r2SCAN on r2SCAN+rVV10 geometries run on fluorinated monoclinic HfO2(001), with 7.6 bridging F per nm², intact adsorbed acetic acid, coverage 0.95 per nm² (remark: one of several forms of this termination; the surface is metastable, as it has a lower form) finished: E_vac(with adsorbate) − E_vac(without adsorbate) = -0.83 eV
PBEsol ΔSCF on r2SCAN+rVV10 geometries run on a-Si2N2O with 1.7 NH2/nm², 3.4 OH/nm² and 3.4 NH/nm², C atom (bonded to 3 F and C; one of 2 alike) of intact adsorbed hexafluoroacetylacetone (enol), coverage 0.85 per nm² (remark: not checked against measurements; one small patch, and a learned potential made the glass; the surface is metastable, as it has a lower form; at best metastable, as a reacted form is lower) finished: core-level shift of C 1s with respect to the C bonded to 3 F and C in gaseous hexafluoroacetylacetone, averaged over 2 such atoms = -1.63 eV
r2SCAN ΔSCF run on amorphous In-Ga-Zn oxide (In:Ga:Zn = 3:1:2), O atom (neighbours Ga at 1.93 Å (which has 5 O), In at 2.18 Å (6 O), In at 2.20 Å (6 O), In at 2.23 Å (5 O); 3.97 Å from the defect) at an O vacancy with one H 2.0 Å away (charge -1; as H on metal; the missing O was bonded to 3 In; the metals nearest to the vacant site are In at 1.7 Å, In at 1.7 Å, In at 2.2 Å, Ga at 3.6 Å and Ga at 3.6 Å) (remark: not checked against measurements; a learned potential made the glass; metals trap two of the electrons, and in HSE06 such forms are almost never as stable as charge +1; without the cell's charged background, about 0.2 eV higher per unit of positive charge) finished: O 1s XPS binding energy shift vs. the mean over O atoms in the defect-free film = -0.36 eV
r2SCAN+rVV10 on r2SCAN geometries run on Ni atom dissolved interstitially in amorphous SnO2, charge +3, mean over cells (remark: not checked against measurements; a learned potential made the glass; a saddle is unconfirmed; a lower path may be missing) finished: diffusion barrier for 10 Å of travel starting at the global-minimum site = 3.17 eV